Calculated properties

| formula | space group | system | functional | remark | result |
|---|---|---|---|---|---|
| anatase (titanium(IV) oxide) | - | point defect Ni_i, in the most stable geometry along its diffusion pathway | r²SCAN | a rival form or path lies close; not checked against measurements | relaxation volume (charge +2, Fermi level at the valence band top) 6.8 Å³; relaxation volume (charge +2, Fermi level at the conduction band bottom) 5.7 Å³ |
| amorphous indium gallium zinc oxide with an atomic ratio of In:Ga:Zn = 2:1:3 | - | Zn atom (bonded to 4 O; 3.84 Å from the defect) at an O vacancy holding one H (charge +1; as H on metal; the missing O was bonded to 3 In and 1 Zn; nearest metals In at 2.0 Å, Zn at 2.3 Å, In at 2.4 Å, In at 2.5 Å and Zn at 2.8 Å) | r²SCAN | such values missed their lab check; a learned potential made the glass | quadrupole coupling C_Q of ⁶⁷Zn 43.8 MHz; field-gradient asymmetry η 0.14 |
| SiO2 on Si0.5Ge0.5(001) strained to Si | - | Si dangling bond (backed by two Si and one Ge, a centre of the Pb family) near the interface, 0.9 Å into the Si0.5Ge0.5 from interface 1, total charge 0, reaction: Si-H + H′2 → Si-H′ + HH′ | RPBE | one path at one site in one model; the products have a lower arrangement; the same calculation in HSE06 missed its lab check | energy of the final state relative to the neutral passivated site alone and H2 in the gas 0.48 eV |
| surface reaction Ni(CO)4_ads → Ni(CO)3_ads + CO_ads at the Al/Ni-terminated (110) surface of NiAl | - | - | rev-vdW-DF2 | this method puts whole depositions too far uphill | reaction energy (each species adsorbed separately) -0.43 eV |
| rutile germanium oxide | P42/mnm | point defect P_O, chemical potentials referenced to the elemental phases | rev-vdW-DF2 with HSE06 band edges | an unsure finite-size correction; not checked against measurements | formation energy with Fermi level in mid gap 5.25 eV; most stable charge with Fermi level in mid gap 5 e |
| 4H-carborundum | P63mc | Ti_Si–H_i pair, Si k-site, spin moment 1 μB at q = 0, 0 μB at q = -1, not the ground-state structure at q = 0 but a metastable one | DD-r2SCAN | one charge is never the lowest (negative U); such values missed their lab check | emission width at 0 K (electron capture at charge 0) 0.44 eV; emission width at 0 K (hole capture at charge -1) 0.33 eV |
| aqueous cleavage of the Si-O bond of Si(OH)3-OB(OH)3⁻ (a cluster model of borosilicate glass) by HF with HCl | - | explicit solvation by 3 extra waters, 1 molar etchant in preassociated form, associative channel | ωB97M-V/SMD//B3LYP-D4 | this method missed its lab check | Gibbs energy of the reactant complex relative to the separated reactants (25 °C) -30.2 kJ/mol; Gibbs energy of the first transition state relative to the separated reactants (Si-F forms, 25 °C) 10.0 kJ/mol; Gibbs energy of the first intermediate relative to the separated reactants (adduct, 25 °C) -6.6 kJ/mol; Gibbs energy of the second intermediate relative to the separated reactants (adduct, 25 °C) -23.7 kJ/mol; Gibbs energy of the third transition state relative to the separated reactants (H transfer, 25 °C) 1.9 kJ/mol; Gibbs energy of the third intermediate relative to the separated reactants (adduct, 25 °C) -10.2 kJ/mol |
| Ga-substituted InSb (F-43m, 3.12% Ga occupancy on the In site, 4.5×10²⁰ cm⁻³) | - | neutral dopants in a periodic supercell, lattice constants fixed at the undoped r2SCAN+rVV10 values, without SOC | TASK on r2SCAN geometries | not checked against measurements | number of free carriers per dopant in the host's bands 0.00 |
| indium arsenide | - | bromine incorporated on the arsenic sublattice, 1×10²⁰ cm⁻³ of defects in the +2 charge state, neglecting phonon-carrier scattering | r2SCAN + T-matrix and Boltzmann transport | this method missed its lab check on dopants that give free carriers; the host's gap nearly or wholly closes in this functional | lattice thermal conductivity at 300 K (with only the defect's mass change) 24.1 W/(m K) |
| amorphous ternary oxide containing gallium and zinc in a mole ratio of 5 to 1 | - | Zn atom (bonded to 4 O; 3.40 Å from the defect) at an O vacancy (charge +2; the missing O was bonded to 3 Ga; nearest metals Ga at 2.2 Å, Ga at 2.3 Å, Ga at 2.4 Å, Ga at 2.9 Å and Ga at 3.3 Å) | r²SCAN | not checked against measurements; a learned potential made the glass; without the cell's charged background, about 0.2 eV higher per unit of positive charge; with the core hole its sign may differ | initial-state Zn 1s binding-energy shift (relative to its element's mean in the defect-free film) -0.07 eV; initial-state Zn 1s binding-energy shift (relative to the same atom without the defect) 0.11 eV |
| amorphous indium gallium zinc oxide with an atomic ratio of In:Ga:Zn = 1:1:2 | - | O atom (bonded to 1 In, 1 Ga and 1 Zn; 3.80 Å from the defect) at interstitial H (charge +1; as a hydroxyl; nearest metals Zn at 2.4 Å, In at 2.6 Å, In at 2.7 Å, Zn at 2.9 Å and Zn at 3.0 Å) | HSE06 on r2SCAN geometries | such values missed their lab check; a learned potential made the glass | quadrupole coupling C_Q of ¹⁷O 3.57 MHz |
| gas-phase abstraction Al(CH3CH(CH3)O)(CH3)2 + Cl -> Al(CH3CH(CH2)O)(CH3)2 + HCl | - | - | PBE0-D3(BJ)//ωB97X-D3(BJ) | - | reaction enthalpy at 298 K -8.6 kJ/mol |
| ruthenium oxide | P42/mnm | boron trapped by the ruthenium vacancy, B coordinated by 3 O | r2SCAN+rVV10 on rescaled r2SCAN geometries | not checked against measurements; run without spin, though r2SCAN would give the crystal moments | binding energy of interstitial B to the vacancy (positive if they attract, without zero-point energy) 3.02 eV; binding energy of interstitial B to the vacancy (positive if they attract, with zero-point energy from r2SCAN) 3.01 eV |
| N_O near the SiO2/Si3N4 interface | - | 1.4 Å from interface 2 in a-SiO2, coordinated by 2 Si | HISS | one site in one model; the same calculation in HSE06 missed its lab check | transition level above valence band of amorphous Si3N4 (+1/0) 0.50 eV; transition level above valence band of amorphous Si3N4 (0/-1) 1.77 eV |
| clean (-111) face of HfO2 in the monoclinic phase | - | surface O atom (bonded to 2 Hf, and to Si of the adsorbate; 0.1 Å above the adsorbate-free surface's top heavy atom) beside reacted SiBr4 (split into Br3Si (on Hf and O) and Br (on Hf)), θ = 0.76 nm⁻² | r2SCAN ΔSCF on r2SCAN+rVV10 geometries | its lab check passed, but had no case like this; other products may be lower | core-level O 1s binding energy (from the vacuum level of the adsorbate-free surface, calibrated to one measured line) 536.97 eV; core-level O 1s binding-energy shift (relative to the substrate's own line) 1.48 eV; initial-state part of the O 1s shift (relative to the substrate's own line) 0.86 eV; final-state (screening) part of the O 1s shift (relative to the substrate's own line) 0.62 eV |
| Ni2Al3 | P-3m1 | Os migration by the vacancy mechanism, on Al's site, paired with a vacancy of Al | r²SCAN | in the lowest pair an atom of Ni has filled the Al vacancy and left its own site empty | Bader charge of Os (in the lowest state) -1.29 e; magnetic moment of Os (in the lowest state) 0 μB; relaxation volume (in the lowest state) -8.0 Å³; shortest Os-Ni distance (in the lowest state) 2.43 Å; shortest Os-Al distance (in the lowest state) 2.73 Å |